Computed values

Compound	Case	Method	Remark	Result
an Al vacancy near the interface of pseudomorphic Al0.5Ga0.5N on GaN(0001)	6.0 Å into the Al0.5Ga0.5N from interface 2, the N face, (000-1), of GaN against Al0.5Ga0.5N, at a site bonded to 4 N	DFT-HSE06	one site in one model; this method missed its lab check	Fermi contact coupling of 14N at the atom carrying the most spin, charge state -2 34.9 MHz
defect complex of N_O and H near the interface of amorphous Al2O3 on amorphous InGaZnO4	6.5 Å into the a-InGaZnO4 from interface 1	DFT-HSE06	one site in one model; this method missed its lab check	Fermi contact coupling of 14N at the atom carrying the most spin, charge state +1 29.1 MHz
a Ga vacancy near the interface of Al2SiO5 on GaN(0001)	1.5 Å into the GaN from interface 2, the N face, (000-1), of GaN against Al2SiO5, at a site bonded to 4 N	DFT-HSE06	one site in one model; the defect moves or rebonds away from this site; this method missed its lab check	Fermi contact coupling of 14N at the atom carrying the most spin, charge state +2 50.5 MHz
an O vacancy with 2 N in place of 2 O beside it near the interface of amorphous HfO2 on monolayer WS2	1.1 Å into the amorphous HfO2 from interface 1	HSE06+D3(BJ)	one site in one model; involves a charge at which two N have bonded as N2 or its anion; the defect moves or rebonds away from this site; this method missed its lab check	Fermi contact coupling of 14N at the atom carrying the most spin, charge state +5 5.5 MHz
an O vacancy with 2 N in place of 2 O beside it near the interface of amorphous HfO2 on amorphous In3GaZn2O8	0.5 Å into the amorphous In3GaZn2O8 from interface 1	DFT-HSE06	one site in one model; involves a charge at which two N have bonded as N2 or its anion; the defect moves or rebonds away from this site; this method missed its lab check	Fermi contact coupling of 14N at the atom carrying the most spin, charge state +5 21.5 MHz
O vacancy with 2 N in place of 2 O beside it near the interface of monoclinic HfO2(001) on amorphous SiO2	0.7 Å from interface 1 in m-HfO2	DFT-HSE06	one site in one model; this method missed its lab check	Fermi contact coupling of 14N at the atom carrying the most spin, charge state +3 40.9 MHz
V_Ga near the interface of SiO2 on the polar faces of Al0.25Ga0.75N	1.2 Å deep in Al0.25Ga0.75N from interface 2, the N-polar (000-1) face of Al0.25Ga0.75N in contact with SiO2, 4-fold N coordinated	DFT-HSE06	one site in one model; the defect moves or rebonds away from this site; this method missed its lab check	Fermi contact coupling of 14N at the atom carrying the most spin, charge state +4 26.0 MHz
V_Ga near the HfO2/GaN(0001) interface	0.9 Å into the GaN from interface 1 (Ga-face (0001) GaN against HfO2), site bonded to 3 N + 1 O	DFT-HSE06	one site in one model; this method missed its lab check	Fermi contact coupling of 14N at the atom carrying the most spin, charge state -2 38.6 MHz